First-principles data

* non-defect O atom near the interface of a-InGaZnO4 with an a-SiO2 overlayer, 5.6 Å into the amorphous SiO2 from interface 1, total charge +1, reaction: O-H → H on another O, sought towards the channel's middle: HSE06 + transition-state theory with a kT/h prefactor (remark: one path at one site in one model; not checked against measurements) common logarithm of the forward rate coefficient in s⁻¹, with zero-point correction, at 125 °C 9.9, common logarithm of the forward rate coefficient in s⁻¹, with zero-point correction, at 400 °C 11.3
* near-interface O dangling bond back-bonded to three Hf for amorphous HfO2 on monolayer MoS2, 1.8 Å into the amorphous HfO2 from interface 1, total charge 0, reaction: O-H + H′2 → O-H′ + HH′: RPBE + transition-state theory with a kT/h prefactor (remark: one path at one site in one model; not checked against measurements) common logarithm of the forward rate coefficient in s⁻¹, with zero-point correction, at 125 °C -0.4, common logarithm of the forward rate coefficient in s⁻¹, with zero-point correction, at 400 °C 5.3, base-10 logarithm of the reverse rate constant (s⁻¹) including zero-point energy at 125 °C 0.7, base-10 logarithm of the reverse rate constant (s⁻¹) including zero-point energy at 400 °C 5.9
* a Ga dangling bond (backed by two As and one O) near the interface of Al2O3 on cation-terminated In0.5Ga0.5As(001), 0.5 Å into the In0.5Ga0.5As from interface 1, the upper cation-terminated (001) face of In0.5Ga0.5As against Al2O3, total charge 0, reaction: Ga• + H2 → Ga-H + H: r2SCAN+rVV10 + transition-state theory with a kT/h prefactor (remark: one path at one site in one model; the released atom ends up bonded, not free; not checked against measurements) common logarithm of the forward rate coefficient in s⁻¹, with zero-point correction, at 125 °C 2.5, common logarithm of the forward rate coefficient in s⁻¹, with zero-point correction, at 400 °C 7.0
* near-interface O vacancy in Al2O3/Al0.25Ga0.75N(0001), 1.1 Å into the amorphous Al2O3 from interface 2, the N face, (000-1), of Al0.25Ga0.75N against Al2O3, total charge +1, reaction: H in the O vacancy → the vacancy + H on a nearby anion: r2SCAN + transition-state theory with a kT/h prefactor (remark: one path at one site in one model; not checked against measurements) common logarithm of the forward rate coefficient in s⁻¹, with zero-point correction, at 125 °C -13.8, common logarithm of the forward rate coefficient in s⁻¹, with zero-point correction, at 400 °C -2.7
* threefold-coordinated Ga atom with one dangling bond and three N neighbours, near the interface between Si3N4 and the polar faces of GaN, 0.6 Å into the GaN from interface 1, the Ga face, (0001), of GaN against Si3N4, total charge 0, reaction: among the atoms of Ga-H + HF, a step that breaks Ga-H, Ga-F, Si-F and N-H and forms Ga-F and H-H: RPBE + transition-state theory with a kT/h prefactor (remark: one path at one site in one model; a more direct path may be much lower; not checked against measurements) common logarithm of the forward rate coefficient in s⁻¹, with zero-point correction, at 125 °C -4.1, common logarithm of the forward rate coefficient in s⁻¹, with zero-point correction, at 400 °C 3.1, base-10 logarithm of the reverse rate constant (s⁻¹) including zero-point energy at 125 °C -0.7, base-10 logarithm of the reverse rate constant (s⁻¹) including zero-point energy at 400 °C 5.1
* V_O near an interface of HfO2/SiO2/Si(001), 0.3 Å into the Si from interface 1, the upper (001) face of Si against SiO2, total charge 0, reaction: Si-Si + H2O → Si-OH + H-Si: r2SCAN+rVV10 + transition-state theory with a kT/h prefactor (remark: one path at one site in one model; not checked against measurements) common logarithm of the forward rate coefficient in s⁻¹, with zero-point correction, at 125 °C -25.8, common logarithm of the forward rate coefficient in s⁻¹, with zero-point correction, at 400 °C -9.8, base-10 logarithm of the reverse rate constant (s⁻¹) including zero-point energy at 125 °C -6.7, base-10 logarithm of the reverse rate constant (s⁻¹) including zero-point energy at 400 °C 1.5
* threefold-coordinated Si atom with one dangling bond and three N neighbours, near the interface between Si3N4 and the polar faces of Al0.25Ga0.75N, 5.1 Å into the amorphous Si3N4 from interface 2, the N face, (000-1), of Al0.25Ga0.75N against Si3N4, total charge 0, reaction: Si• + H2 → Si-H + H: LC-ωPBE + transition-state theory with a kT/h prefactor (remark: one path at one site in one model; not checked against measurements) common logarithm of the forward rate coefficient in s⁻¹, with zero-point correction, at 125 °C 9.0, common logarithm of the forward rate coefficient in s⁻¹, with zero-point correction, at 400 °C 10.8, base-10 logarithm of the reverse rate constant (s⁻¹) including zero-point energy at 125 °C 10.5, base-10 logarithm of the reverse rate constant (s⁻¹) including zero-point energy at 400 °C 11.7
* Si dangling bond (back-bonded to two Ge and one O) near the HfO2/SiO2/Si0.75Ge0.25(001) interface with Si0.75Ge0.25 strained to Si, 0.4 Å into the Si0.75Ge0.25 from interface 4, the lower (001) face of Si0.75Ge0.25 against SiO2, total charge 0, reaction: Si-H → bare Si + H on a nearby anion: r2SCAN + transition-state theory with a kT/h prefactor (remark: one path at one site in one model; the same calculation in HSE06 missed its lab check) common logarithm of the forward rate coefficient in s⁻¹, with zero-point correction, at 125 °C -19.6, common logarithm of the forward rate coefficient in s⁻¹, with zero-point correction, at 400 °C -6.1
* regular network In-O bond near the interface of a-InGaZnO4 with an a-Al2O3 overlayer, 2.0 Å into the amorphous InGaZnO4 from interface 1, total charge 0, reaction: In-O + H2 → In-H + H-O: r2SCAN+rVV10 + transition-state theory with a kT/h prefactor (remark: one path at one site in one model; the bonds that change differ from those named; not checked against measurements) common logarithm of the forward rate coefficient in s⁻¹, with zero-point correction, at 125 °C 3.9, common logarithm of the forward rate coefficient in s⁻¹, with zero-point correction, at 400 °C 7.8, base-10 logarithm of the reverse rate constant (s⁻¹) including zero-point energy at 125 °C -1.9, base-10 logarithm of the reverse rate constant (s⁻¹) including zero-point energy at 400 °C 4.4
* near-interface dangling-bond defect on a C atom bonded to three Si atoms, in SiO2 on the polar (0001)/(000-1) surfaces of 4H-SiC, 0.8 Å into the 4H-SiC from interface 2, the C face, (000-1), of 4H-SiC against SiO2, total charge 0, reaction: C• + H2 → C-H + H: RPBE + transition-state theory with a kT/h prefactor (remark: one path at one site in one model; the same calculation in HSE06 missed its lab check) common logarithm of the forward rate coefficient in s⁻¹, with zero-point correction, at 125 °C 3.5, common logarithm of the forward rate coefficient in s⁻¹, with zero-point correction, at 400 °C 7.6, base-10 logarithm of the reverse rate constant (s⁻¹) including zero-point energy at 125 °C 7.6, base-10 logarithm of the reverse rate constant (s⁻¹) including zero-point energy at 400 °C 10.0
* near-interface O vacancy in Al2O3/GaN(0001), 0.8 Å into the amorphous Al2O3 from interface 1, the Ga face, (0001), of GaN against Al2O3, total charge 0, reaction: the O vacancy + H2 → 2 H on its cations: HISS + transition-state theory with a kT/h prefactor (remark: one path at one site in one model; not checked against measurements) common logarithm of the forward rate coefficient in s⁻¹, with zero-point correction, at 125 °C -2.8, common logarithm of the forward rate coefficient in s⁻¹, with zero-point correction, at 400 °C 3.9, base-10 logarithm of the reverse rate constant (s⁻¹) including zero-point energy at 125 °C -15.8, base-10 logarithm of the reverse rate constant (s⁻¹) including zero-point energy at 400 °C -3.9
* interfacial Ge dangling bond (Si₂Ge back-bonds) at SiO2 on unstrained Si0.5Ge0.5(001), 0.9 Å into the Si0.5Ge0.5 from interface 1, total charge 0, reaction: Ge• + H2 → Ge-H + H: r2SCAN + transition-state theory with a kT/h prefactor (remark: one path at one site in one model; the released atom ends up bonded, not free; the same calculation in HSE06 missed its lab check) common logarithm of the forward rate coefficient in s⁻¹, with zero-point correction, at 125 °C -2.9, common logarithm of the forward rate coefficient in s⁻¹, with zero-point correction, at 400 °C 3.8, base-10 logarithm of the reverse rate constant (s⁻¹) including zero-point energy at 125 °C 0.1, base-10 logarithm of the reverse rate constant (s⁻¹) including zero-point energy at 400 °C 5.6
* near-interface O vacancy in interface model 2 of SiO2 on Si(001), 1.4 Å into the Si from interface 1, total charge 0, reaction: Si-Si + H2 → Si-H + H-Si: HSE06 + transition-state theory with a kT/h prefactor (remark: one path at one site in one model; may include a change elsewhere in the stack; the reactants have a lower arrangement; not checked against measurements) common logarithm of the forward rate coefficient in s⁻¹, with zero-point correction, at 125 °C -14.0, common logarithm of the forward rate coefficient in s⁻¹, with zero-point correction, at 400 °C -2.8
* a Ge dangling bond (backed by three Ge) near the interface of GeO2 on Ge(001), 0.9 Å into the Ge from interface 1, total charge 0, reaction: Ge-H + HF → Ge-F + H2: r2SCAN + transition-state theory with a kT/h prefactor (remark: one path at one site in one model; not checked against measurements) common logarithm of the forward rate coefficient in s⁻¹, with zero-point correction, at 125 °C -7.0, common logarithm of the forward rate coefficient in s⁻¹, with zero-point correction, at 400 °C 1.4, base-10 logarithm of the reverse rate constant (s⁻¹) including zero-point energy at 125 °C -5.2, base-10 logarithm of the reverse rate constant (s⁻¹) including zero-point energy at 400 °C 2.5
* O vacancy in the vicinity of the a-SiO2/a-Al2O3 interface, 0.6 Å into the amorphous Al2O3 from interface 1, total charge 0, reaction: the O vacancy + H2 → 2 H on its cations: RPBE + transition-state theory with a kT/h prefactor (remark: one path at one site in one model; not checked against measurements) common logarithm of the forward rate coefficient in s⁻¹, with zero-point correction, at 125 °C 6.0, common logarithm of the forward rate coefficient in s⁻¹, with zero-point correction, at 400 °C 9.1, base-10 logarithm of the reverse rate constant (s⁻¹) including zero-point energy at 125 °C -7.1, base-10 logarithm of the reverse rate constant (s⁻¹) including zero-point energy at 400 °C 1.3
* regular network Hf-O bond near the interface of a-InGa3Zn2O8 with an a-HfO2 overlayer, 3.0 Å into the amorphous HfO2 from interface 1, total charge 0, reaction: among the atoms of Hf-O + HF, a step that breaks O-Hf, O-H, O-Hf, O-Hf, Hf-O, Hf-O and Hf-F and forms Zn-O, O-Hf, O-Hf, O-Hf, O-Hf, O-Hf, O-H, Hf-F, Hf-O, Hf-F and Hf-O: HSE06 + transition-state theory with a kT/h prefactor (remark: one path at one site in one model; a more direct path may be much lower; may include a change elsewhere in the stack; more than one step, with one saddle converged; not checked against measurements) common logarithm of the forward rate coefficient in s⁻¹, with zero-point correction, at 125 °C 0.5, common logarithm of the forward rate coefficient in s⁻¹, with zero-point correction, at 400 °C 5.8, base-10 logarithm of the reverse rate constant (s⁻¹) including zero-point energy at 125 °C 0.9, base-10 logarithm of the reverse rate constant (s⁻¹) including zero-point energy at 400 °C 6.0
* Si4O5N2/Si(001) interface with a nearby oxygen vacancy, 1.9 Å into the amorphous Si4O5N2 from interface 1, total charge 0, reaction: Si-Si + H2 → Si-H + H-Si: r2SCAN + transition-state theory with a kT/h prefactor (remark: one path at one site in one model; not checked against measurements) common logarithm of the forward rate coefficient in s⁻¹, with zero-point correction, at 125 °C -9.1, common logarithm of the forward rate coefficient in s⁻¹, with zero-point correction, at 400 °C 0.1, base-10 logarithm of the reverse rate constant (s⁻¹) including zero-point energy at 125 °C -12.5, base-10 logarithm of the reverse rate constant (s⁻¹) including zero-point energy at 400 °C -1.9
* O vacancy near the SiO2/Si0.75Ge0.25(001) interface, with Si0.75Ge0.25 strained to Si, 5.7 Å into the amorphous SiO2 from interface 1, total charge 0, reaction: Si-Si + H2 → Si-H + H-Si: r2SCAN+rVV10 + transition-state theory with a kT/h prefactor (remark: one path at one site in one model; not checked against measurements) common logarithm of the forward rate coefficient in s⁻¹, with zero-point correction, at 125 °C -8.1, common logarithm of the forward rate coefficient in s⁻¹, with zero-point correction, at 400 °C 0.7, base-10 logarithm of the reverse rate constant (s⁻¹) including zero-point energy at 125 °C -28.2, base-10 logarithm of the reverse rate constant (s⁻¹) including zero-point energy at 400 °C -11.2
* regular network Zn-O bond near the interface of a-InGaZnO4 with an a-HfO2 overlayer, 0.4 Å into the amorphous HfO2 from interface 1, total charge 0, reaction: Zn-O + H2 → Zn-H + H-O: r2SCAN + transition-state theory with a kT/h prefactor (remark: one path at one site in one model; the reactants have a lower arrangement; not checked against measurements) common logarithm of the forward rate coefficient in s⁻¹, with zero-point correction, at 125 °C 4.5, common logarithm of the forward rate coefficient in s⁻¹, with zero-point correction, at 400 °C 8.2
* an O vacancy near the interface of amorphous HfO2 on amorphous SiO2, 0.3 Å into the amorphous HfO2 from interface 1, total charge +2, reaction: H in the O vacancy + H on a nearby anion → the vacancy + H2: r2SCAN + transition-state theory with a kT/h prefactor (remark: one path at one site in one model; may include a change elsewhere in the stack; not checked against measurements) common logarithm of the forward rate coefficient in s⁻¹, with zero-point correction, at 125 °C -11.0, common logarithm of the forward rate coefficient in s⁻¹, with zero-point correction, at 400 °C -1.0, base-10 logarithm of the reverse rate constant (s⁻¹) including zero-point energy at 125 °C -8.2, base-10 logarithm of the reverse rate constant (s⁻¹) including zero-point energy at 400 °C 0.6
* O vacancy in the vicinity of the a-SiO2/a-ZrO2 interface, 1.5 Å into the amorphous SiO2 from interface 1, total charge +1, reaction: H in the O vacancy → the vacancy + H on a nearby anion: r2SCAN + transition-state theory with a kT/h prefactor (remark: one path at one site in one model; may include a change elsewhere in the stack; not checked against measurements) common logarithm of the forward rate coefficient in s⁻¹, with zero-point correction, at 125 °C -17.9, common logarithm of the forward rate coefficient in s⁻¹, with zero-point correction, at 400 °C -5.1, base-10 logarithm of the reverse rate constant (s⁻¹) including zero-point energy at 125 °C 9.3, base-10 logarithm of the reverse rate constant (s⁻¹) including zero-point energy at 400 °C 11.0
* Si dangling bond back-bonded to three C atoms near the Al2O3/4H-SiC(0001) interface, 0.8 Å into the 4H-SiC from interface 1, the Si face, (0001), of 4H-SiC against Al2O3, total charge 0, reaction: Si• + H2 → Si-H + H: HSE06 + transition-state theory with a kT/h prefactor (remark: one path at one site in one model; this method missed its lab check) common logarithm of the forward rate coefficient in s⁻¹, with zero-point correction, at 125 °C 7.4, common logarithm of the forward rate coefficient in s⁻¹, with zero-point correction, at 400 °C 9.9
* a regular In-O bond near the interface of amorphous HfO2 on amorphous InGaZn4O7, 0.7 Å into the amorphous InGaZn4O7 from interface 2, total charge 0, reaction: among the atoms of In-O + HF, a step that breaks Ga-F, Zn-O, Zn-O, Zn-O, O-Hf, Hf-O, Hf-O and O-H and forms Zn-F, Zn-O, Zn-O, O-Hf, O-Hf, Hf-O, Hf-O and O-H: r2SCAN+rVV10 + transition-state theory with a kT/h prefactor (remark: one path at one site in one model; a more direct path may be much lower; an end point may not be fully relaxed; may include a change elsewhere in the stack; more than one step, with one saddle converged; not checked against measurements) common logarithm of the forward rate coefficient in s⁻¹, with zero-point correction, at 125 °C -0.4, common logarithm of the forward rate coefficient in s⁻¹, with zero-point correction, at 400 °C 5.3, base-10 logarithm of the reverse rate constant (s⁻¹) including zero-point energy at 125 °C 1.9, base-10 logarithm of the reverse rate constant (s⁻¹) including zero-point energy at 400 °C 6.6
* an N vacancy near the interface of SiO2 on GaN(1-100), 0.5 Å into the GaN from interface 1, total charge +2, reaction: H in the N vacancy → the vacancy + H on a nearby anion: r2SCAN + transition-state theory with a kT/h prefactor (remark: one path at one site in one model; not checked against measurements) common logarithm of the forward rate coefficient in s⁻¹, with zero-point correction, at 125 °C -15.5, common logarithm of the forward rate coefficient in s⁻¹, with zero-point correction, at 400 °C -3.7, base-10 logarithm of the reverse rate constant (s⁻¹) including zero-point energy at 125 °C -22.0, base-10 logarithm of the reverse rate constant (s⁻¹) including zero-point energy at 400 °C -7.5